Simulation summary

formula, symmetry, theory, ε2 at 0.5 eV excluding the intraband (Drude) term, ε2 at 0.75 eV excluding the intraband (Drude) term, ε2 at 1 eV excluding the intraband (Drude) term, ε2 at 1.25 eV excluding the intraband (Drude) term, ε2 at 1.5 eV excluding the intraband (Drude) term, ε2 at 2 eV excluding the intraband (Drude) term
Ca₂Ni₂Ir, C2/c, r²SCAN, 41, 33, 30, 26, 25, 16
LaIn2, Fd-3m, r²SCAN, 39, 58, 61, 44, 24, 28